Simulation summary

Within r2SCAN meta-GGA, an O atom (bonded to 2 In and 1 Ga; 3.34 Å from the defect) at an O vacancy holding one H (charge +1; as H on metal; the missing O was bonded to 1 In and 2 Ga; nearest metals Ga at 1.9 Å, Ga at 2.1 Å, In at 2.2 Å, Ga at 3.6 Å and Ga at 3.6 Å) in amorphous In-Ga oxide (In:Ga = 1:5) (remark: such values missed their lab check; a learned potential made the glass) is found to have an oxygen-17 quadrupolar coupling C_Q of 6.25 MHz and a quadrupolar asymmetry parameter η_Q of 0.35.
the reaction CH3CH2I* → CH2CH2I* + H* on Rh(111) precovered with 1.9 (EtCp) per nm² (1.57 nm² cell) was studied in harmonic transition-state theory on rev-vdW-DF2 (remark: this method missed its lab check on clean surfaces' barriers; the barrier may be too high, as the path starts above the reactants' lowest state; any barrier to entering the layer is left out; only an estimate, as no saddle converged; may be too fast, as any rise to the separated fragments isn't counted; a reactant or product has no intact minimum; further bonds break past the saddle), where its decadic logarithm of the reactive sticking coefficient at 300 °C in the absence of blocking by the layer equals -1.7.
The reaction ZrCl4 → ZrCl3* + Cl* (dissociative adsorption) on bare, siloxane-bridged (0001) surface of α-quartz SiO2 (1.44 nm² cell) was studied in r2SCAN+rVV10 (remark: not checked against measurements; another bond may react more easily; may be largely strain), where its product energy relative to the isolated reactants equals 3.47 eV.
Within PBEsol ΔSCF on r2SCAN+rVV10 geometries, a Cl atom (in BCl2; bonded to B) of the adsorbed product of the step BCl3 → BCl2* + Cl* on bare Ta(110) (coverage 0.81 per nm²) (remark: its lab check passed, but had no case like this; the product may have lower forms) is found to have a BE(Cl 2p3/2) relative to the Fermi edge with single-line experimental calibration of 199.11 eV.
Within DFT (PBEsol), N transport along the (10-12)/[1-210] symmetric tilt grain boundary in hexagonal close-packed Ru (remark: the same calculation in r2SCAN missed its lab check) is found to have a barrier to interstitial diffusion of N along [1-210] of 0.78 eV and a barrier to interstitial diffusion of N along [10-1-1] of 2.01 eV.
The reaction C2H5* + H* → C2H6(g) (recombinative desorption) at two bonded surface atoms (Ga-C2H5 and As-H) on otherwise clean (110)-oriented GaAs surface (1.35 nm² cell) was studied in HSE06-D3(BJ)//r2SCAN+rVV10 (remark: not checked against measurements), where its ΔE_rxn (separated products) equals -0.06 eV, its surface reaction energy excluding product desorption equals -0.38 eV and its ΔE_des of the gaseous product equals 0.32 eV.
An interstitial boron atom (B_i) in rutile GeO2 [No. 136] (charge +3, no free-carrier scattering, 1e20 defects/cm³, averaged over directions) was studied in r2SCAN + T-matrix and Boltzmann transport (remark: this method missed its lab check on dopants that give free carriers; the defect's scattering is probably a little low), where its κ_L reduction at 300 K equals 31 % and its extra thermal resistivity at T = 300 K equals 8.3 m K/kW.
Within HSE06 hybrid DFT, iridium replacing zinc (Ir_Zn) in ZnO (charge 0, spin 3/2, about C3v symmetry, nucleus: O with 3 Zn at 1.96 to 1.97 Å and 1 Ir at 2.13 Å, 2.13 Å from the atom with the most spin) is found to have an isotropic hyperfine parameter a for ¹⁷O of -17.2 MHz, a ¹⁷O dipolar hyperfine coupling T (A∥ = a_iso + 2T) of -2.91 MHz, an eQV_zz/h at the ¹⁷O nucleus of -1.55 MHz, an electric field gradient asymmetry parameter of 0.00, an integrated spin magnetization in the atom's Voronoi volume of 0.139 electrons and a PAW-sphere s spin population of the atom of 0.006 electrons.
Within optB88-vdW//rev-vdW-DF2, the fragmentation of surface-bound Ir(CH2CHCH2)(CO)3 into surface-bound Ir(CO)3 and CH2CHCH2 on the (211) face of iridium initially covered by 2.2 CH2CHCH2/nm² (1.82 nm² cell) (remark: the same calculation in rev-vdW-DF2 missed its lab check on clean surfaces' barriers; only an estimate, as no saddle converged) is found to have a saddle-point energy with respect to the gaseous reactant of -2.91 eV and a coverage-induced shift of the transition-state energy from its clean-surface value, both relative to the gas phase of 0.70 eV.
Within optB88-vdW on rev-vdW-DF2 geometries, an ordered monolayer of the sulfonic acid C18H38O3S (R-SO3H → RSO3* + H*, R = octadecyl, H* on a surface anion) on adsorbate-free hexagonal-phase La2O3(0001) (4.99 molecules per nm², 2 per cell) (remark: this kind of calculation missed its lab check; such changes were mostly too negative; includes a rearrangement of the surface) is found to have a surface-dipole contribution to the work function change on coating (vacuum-level step, no band bending) of -0.10 eV.
Within HSE06 hybrid DFT, fluorine replacing sulfur (F_S) in stibnite Sb2S3 (on the 4c site with 3 Sb neighbours at a mean 2.75 Å, with the pure elements as reservoirs) (remark: not checked against measurements) is found to have a defect formation energy with E_F halfway between the VBM and CBM of -2.44 eV, a favoured charge state with the Fermi energy at the middle of the band gap of 1 e, a defect formation energy ΔH_D,q (q = +1, E_F = E_V) of -3.36 eV and a defect formation energy ΔH_D,q (q = -1, E_F = E_V) of -0.47 eV.
a lone F ad-atom on Nb(100) was studied in transition-state theory on RPBE with r2SCAN+rVV10's prefactor (remark: the same calculation in r2SCAN+rVV10 missed its lab check on barriers), where its k_hop per path along the easiest direction (T = 25 °C) equals 3.9e+10 s⁻¹, its k_hop per path along the easiest direction (T = 100 °C) equals 1.1e+11 s⁻¹ and its k_hop per path along the easiest direction (T = 250 °C) equals 3.9e+11 s⁻¹.
The reaction Cu* + dmpe(g) → Cu(dmpe)* (dmpe = 1,2-bis(dimethylphosphino)ethane) at a top Cu atom (originally bonded to 3 Cl) on (110) surface of CuCl (1.60 nm² cell) was studied in r2SCAN+rVV10 (remark: not checked against measurements; the whole slab distorted, so it may not be the real surface), where its ligand-uptake reaction energy equals -2.66 eV.
The band of the C-H stretch of CH3 bonded to N (the higher in wavenumber of 2 such; one mode per cell) at the reacting site after the step SiMe3(NMe2) → SiMe3* + NMe2* on pristine (0001) face of beta-Si3N4 (1.5 nm² cell) was studied in r2SCAN+rVV10 (remark: such values missed their lab check in r2SCAN+rVV10; the product may have lower forms), where its harmonic wavenumber equals 3047 1/cm, its anharmonic vibrational frequency in the Morse approximation equals 2909 1/cm and its ω_harm (D in place of H) equals 2249 1/cm.
A surface Hf atom (bonded to 4 F and O, and to N of the adsorbate; 0.1 Å above the adsorbate-free surface's top heavy atom) beside intact adsorbed Hf(NEtMe)4 on fluorinated m-HfO2(-111) at a coverage of 18.3 F atoms nm⁻² (coverage 0.76 per nm²) was studied in r2SCAN+rVV10 (remark: the surface is metastable, as it has a lower form; a bond of the surface opens), where its d_min(Hf–F) equals 1.90 Å, its maximum Hf–F bond length equals 2.17 Å, its bond distance R(Hf–O) equals 2.09 Å and its d(Hf–N_ads) equals 2.13 Å.
The reaction O(g) → O(surface) on Ge(100)-(2×1), with one H on each dimer atom, after adsorbing 6.3 O per nm² (1.28 nm² cell) was studied in RPBE//r2SCAN+rVV10 (remark: r2SCAN+rVV10 missed its lab check on metals; a rebuilt layer, which a real surface needn't reach), where its mean energy of reaction for building up this coverage from zero equals -5.22 eV.
Within r2SCAN meta-GGA, Cl on O's site in amorphous InGaZnO4 (cooled at 3 K/ps) (at an O site originally bonded to Ga at 1.89 Å, Ga at 1.89 Å, Ga at 1.92 Å) (remark: a learned potential made the glass; not checked against measurements; one site in one model; includes a lasting rearrangement of the glass) is found to have a Fermi level, counted upwards from the conduction band minimum, at which the ion takes two electrons and parts into a neutral O vacancy and a distant ion (charge +1) of 1.03 eV.
HfO2:Gd (Pca2₁, 6.25% cation-site substitution, 1.56% of O sites vacant for charge balance) (clamped to the polar phase's (001) plane at +1% biaxial strain, in its own lowest orientation, one quasi-random Hf30Gd2O63 cell) was studied in r2SCAN+rVV10 (remark: not checked against measurements), where its shortest pseudocubic lattice parameter equals 5.014 Å, its pseudocubic lattice parameter b_pc, with a_pc ≤ b_pc ≤ c_pc equals 5.087 Å and its max(a_pc, b_pc, c_pc) equals 5.303 Å.
Within DFT (PBEsol), Cl substituting for O in a stack of amorphous Ta2O5 sandwiched between TiN(001) electrodes, with 5.2 nm⁻² of excess O (2.2 Å from the electrode's outer plane at interface 1, at a site bonded to 1 Ta + 1 Ti, 8.6×10¹³ per cm²) (remark: one site in one model; only its sign was checked against measurements) is found to have an electron injection barrier shift (positive = EWF increase) of -0.05 eV.
Within optB88-vdW//rev-vdW-DF2, Ru(CO)4 on CO-covered, Al-terminated RuAl(100) (CO coverage 7.4 nm⁻²) (1.07 nm² cell) (remark: the same calculation in rev-vdW-DF2 missed its lab check on clean surfaces; an adsorbed state may be short-lived; it may split as it lands) is found to have a change in adsorbate binding energy from the clean surface (positive = weakened, negative = strengthened) of 0.58 eV.
Mo on Ga's site in zinc-blende GaP [F-43m] (net spin 1 μB at charge 0 and 0 μB at charge -1) was studied in DD-r2SCAN (remark: such values missed their lab check), where its relaxation energy in charge state 0, from the equilibrium geometry of charge state -1 equals 0.09 eV, its Huang–Rhys factor on the q = 0 potential energy surface, starting from the q = -1 structure equals 3.1, its effective vibrational quantum ħΩ at charge 0 along the generalized coordinate Q between charge states 0 and -1 equals 24 meV, its relaxation energy in charge state -1, from the equilibrium geometry of charge state 0 equals 0.09 eV, its Huang–Rhys factor on the q = -1 potential energy surface, starting from the q = 0 structure equals 3.0 and its effective vibrational quantum ħΩ at charge -1 along the generalized coordinate Q between charge states 0 and -1 equals 24 meV.
Within r2SCAN meta-GGA, an O atom (bonded to 1 In and 3 Zn; 3.77 Å from the defect) at interstitial H (charge -1; as a hydroxyl; nearest metals Zn at 2.3 Å, Zn at 2.3 Å, Zn at 2.5 Å, Zn at 2.5 Å and In at 2.6 Å) in amorphous indium-zinc oxide (1:5 In:Zn) (remark: not checked against measurements; a learned potential made the glass; it may ionize in a larger cell; metals trap two of the electrons, and in HSE06 such forms are almost never as stable as charge +1; without the cell's charged background, about 0.2 eV higher per unit of positive charge; with the core hole its sign may differ) is found to have an initial-state O 1s binding energy relative to the average for oxygen in the defect-free film of 0.44 eV and a change in the atom's initial-state O 1s binding energy on introducing the defect of 0.18 eV.
Chlorine replacing oxygen adjacent to magnesium replacing zirconium (Cl_O–Mg_Zr) in m-ZrO2 (charge -1, on the O site with 3 Zr at 2.05 to 2.16 Å, atom: Cl with 1 Mg at 2.32 Å, 2 Zr at 2.46 to 2.54 Å and 6 O at 2.70 to 2.96 Å, part of the defect) was studied in r2SCAN ΔSCF (remark: such values missed their lab check, which had only other elements), where its Cl 2p core-level shift with respect to Cl_O in the +1 charge state equals -0.67 eV, its initial-state Cl 2p binding-energy shift with respect to the Cl_O defect with charge +1 equals -0.78 eV and its Cl 2p XPS shift due to final-state effects (referenced to chlorine substituting for oxygen in the +1 charge state) equals 0.11 eV.
the addition of one C2H3O2⁻ ligand to [Ce(C2H3O2)2(H2O)6]⁺ in water to form neutral [Ce(C2H3O2)3(H2O)4] with loss of 2 H2O (ligand, in any protonation state: acetate) was studied in LC-ωPBE-D3(BJ)/SMD//B3LYP-D4 with no outer waters (remark: the same calculation in ωB97M-V/SMD missed its lab check; the method's mean absolute error on like measurements is 10.4 log units), where its binding constant expressed as log10 K at 25 °C equals 5.4.